When CCrNTi in P4mm is calculated with HSE, the density of electronic states g(E) within roughly 0.2 eV on either side of the Fermi level is 0.209 states/eV per atom, the spin polarisation in the vicinity of the Fermi level is 35.20 % and the largest local spin magnetic moment μ_spin is 2.478 μB.
When the Ca3Sn(10-10) surface in P63/mmc (12.3 Å film) is calculated with r²SCAN, the vacuum work function is 2.9 eV.
When Pb_Li in H6Li2O6Pt in P-3 (1 in 6) is calculated with r2SCAN+D3(BJ), the total magnetic moment per cell is 1 μB and the largest local spin magnetic moment μ_spin is 0.196 μB.
We ran GGA-PBEsol on the BaCa(100) surface in P4/nmm (9.3 Å film) and found that its vacuum work function is 2.6 eV.
We ran HSE on Y4Fe4InGa in C2/m and found that its longitudinal wave velocity of the polycrystalline aggregate is 4.596 km/s, its polycrystalline transverse sound velocity is 2.392 km/s and its Debye characteristic temperature from elastic data is 293.9 K.
We ran PET-OMAD-S+D3(BJ) (machine-learned potential) on an atomically thin sheet of BiSbSc2Te6 in Cm (1 layer) and found that its formation energy per atom is -0.5 eV/atom.
When Al substituting for Mg in MgLaNO in Pmc21 (1 in 8) is calculated with PBEsol+D3 (remark: doubtful: it includes the strain energy of another functional's geometry), the ΔE_sub is -0.3 eV.
When the (0001) surface of Ti3Mo2 in R-3m (18.3 Å film) is calculated with rVV10 (remark: doubtful: it includes the strain energy of another functional's geometry), the surface energy per unit area is 2.5 J m⁻².
When V_Sr^× in O6OsSr2 in P-3 (27-atom cell, from the pure elements) is calculated with HSE (remark: doubtful: it includes the strain energy of another functional's geometry), the E_f is 6.8 eV.
When F8HfSn2 in C2/m is calculated with rVV10 (remark: doubtful), the conduction-band effective mass is 1.05 m0.
When Ti_Y in PtScY in P31m (1 in 9) is calculated with r²SCAN, the ΔE_sub is 1.2 eV.
We ran HSE on Bi at the Al position in tetragonal Pt-Al compound Pt3Al in P4/mbm (1 out of 8) and found that its density of electronic states g(E) within roughly 0.4 eV on either side of the Fermi level is 0.404 states/eV per atom.